Computed values

Ag3In2GaSe6 (space group C2) | r2SCAN+rVV10 | distance to the next valence band: 0.11 eV
BaSrRuO4 (space group I4mm) | DFT (r2SCAN) | states at the Fermi level per eV per atom of its element (Ba 5d): 0.037 | states at the Fermi level per eV per atom of its element (Sr 4d): 0.035 | states at the Fermi level per eV per atom of its element (Ru 4d): 1.15 | states at the Fermi level per eV per atom of its element (O 2p): 0.13
Ti$_4$GaC$_2$ (space group #63) | DFT (r2SCAN) | unscreened plasma energy of free electrons: 3.38 eV | least unscreened plasma energy over polarisations: 2.65 eV | lowest plasmon: 18.85 eV | sunlight absorbed by an opaque piece: 49 % | daylight through a 10 nm film: 24 % | width of hyperbolic range: 0.00 eV
CaAg$_2$Zn$_{10}$ (space group #69) | DFT (r2SCAN) (remark: metallic, and in good metals electrons carry most of the heat) | bulk over shear modulus: 2.72 | longitudinal sound speed: 4.14 km/s | transverse sound speed: 2.05 km/s | mean sound speed: 2.31 km/s | Debye temperature: 271 K | minimum lattice thermal conductivity: 0.72 W/(m K)
TaVGe (space group P-62m) | DFT (r2SCAN) | permittivity at 633 nm (ε1): 7.5 | permittivity at 633 nm (ε2): 29
CsSrScF6 (space group Imma) | DFT (r2SCAN) | hole mass (along b): 2.5 m_e
LaRuGa (space group #62) | DFT (r2SCAN) | mean Bader charge (La): 1.24 e | mean Bader charge (Ru): -1.06 e | mean Bader charge (Ga): -0.19 e
GeSeS (space group #25) | r2SCAN+rVV10 | hole mass (along a): 0.28 m_e | hole mass (along b): 1.6 m_e